Computed values

[rVV10] cubic zirconium trialuminide: DOS near EF (about ±0.4 eV) = 0.455 states/eV per atom
[HSE06] HfZr2Ru3Ge2Si (space group Amm2): DOS near EF (about ±0.4 eV) = 0.324 states/eV per atom
[r2SCAN+rVV10] Cr4AgZnSe8 (space group F-43m): DOS near EF (about ±0.4 eV) = 0.305 states/eV per atom, spin polarization P close to the Fermi level = 48.90 %, largest atomic spin magnetic moment = 3.026 μ_B
[PBEsol] BaIrZnIn (space group R3m), point defect Cd(Zn), 1 in every 8 substituted: DOS near EF (about ±0.4 eV) = 0.588 states/eV per atom
[vdW-DF-C09] WRh3 (space group P63/mmc): DOS near EF (about ±0.4 eV) = 0.706 states/eV per atom
[PBEsol] Fe15Si (space group Pm-3m): DOS near EF (about ±0.4 eV) = 0.933 states/eV per atom, spin polarization P close to the Fermi level = 24.75 %, largest atomic spin magnetic moment = 2.337 μ_B
[PBEsol] Cr2Pt9Cu (space group P4/mmm), point defect Mo(Cr), 1 in every 8 substituted: DOS near EF (about ±0.4 eV) = 1.062 states/eV per atom, spin polarization P close to the Fermi level = 36.19 %, total spin magnetic moment of the cell = 17.56 μ_B, largest atomic spin magnetic moment = 2.643 μ_B
[vdW-DF2] VPt2Se4Te2 (space group C2/m): DOS near EF (about ±0.4 eV) = 0.509 states/eV per atom, spin polarization P close to the Fermi level = 48.86 %, largest atomic spin magnetic moment = 1.547 μ_B
[HSE06] Pd4CuIn (space group C2/m), neutral Pd vacancy (next to 3 Cu, 2 In and 7 Pd), 36-atom cell: DOS near EF (about ±0.4 eV) = 0.284 states/eV per atom
[HSE06] ZrNi4Ag (space group F-43m), neutral point defect Ag(Ni), supercell of 24 atoms: DOS near EF (about ±0.4 eV) = 0.402 states/eV per atom
[HSE12] TaNbCAs (space group P63mc), Ti substituting for Ta, 1 in 8: DOS near EF (about ±0.4 eV) = 0.243 states/eV per atom
[LDA] MnIr5Sn6 (space group P-62m), close dopant pair: DOS near EF (about ±0.4 eV) = 0.564 states/eV per atom, spin polarization P close to the Fermi level = -19.90 %, total spin magnetic moment of the cell = 6.269 μ_B, largest atomic spin magnetic moment = 3.236 μ_B
[PBEsol] Cu14ZnGe (space group Amm2), neutral Cu vacancy (site 3 of 7), 48-atom cell: DOS near EF (about ±0.4 eV) = 0.308 states/eV per atom
[PBEsol] MgSnIn4S8 (space group R3m), point defect Hg(In) (6-fold site), 1 in every 8 substituted: DOS near EF (about ±0.4 eV) = 0.173 states/eV per atom
[PBEsol] TiHfCN (space group P4mm), point defect B(C) (site 1 of 3), 1 in every 12 substituted: DOS near EF (about ±0.4 eV) = 0.290 states/eV per atom
[optB88-vdW] YAuSi (space group P63mc), neutral Si vacancy, 24-atom cell: DOS near EF (about ±0.4 eV) = 0.473 states/eV per atom
[AM05] Zr2B (space group R-3m), point defect C(B), 1 in every 8 substituted: DOS near EF (about ±0.4 eV) = 0.706 states/eV per atom
[rVV10] TiCo2Pt (space group P4/mmm): DOS near EF (about ±0.4 eV) = 0.983 states/eV per atom
[PBEsol] VPdS2 (space group P-6m2), neutral point defect Vac(S), supercell of 36 atoms: DOS near EF (about ±0.4 eV) = 0.581 states/eV per atom
[optB88-vdW] Rh3Sn (space group Pm-3m): DOS near EF (about ±0.4 eV) = 1.087 states/eV per atom
[HSE03] Li2PtAl (space group F-43m) (remark: doubtful): DOS near EF (about ±0.4 eV) = 0.322 states/eV per atom
[r2SCAN] CsCu4Se3 (space group P4/mmm): DOS near EF (about ±0.4 eV) = 0.493 states/eV per atom
[r2SCAN] B4NP2As (space group Cm), Si substituting for B (next to 3 As and 1 P), 1 in 16: DOS near EF (about ±0.4 eV) = 0.119 states/eV per atom
[HSE06+D3(BJ)] TaNb2WS8 (space group Imm2), neutral Ta-on-Nb antisite, 24-atom cell (remark: doubtful: the cells may differ in a second way, such as a distortion that only some of them made, so their differences needn't come from the stated change): DOS near EF (about ±0.4 eV) = 0.370 states/eV per atom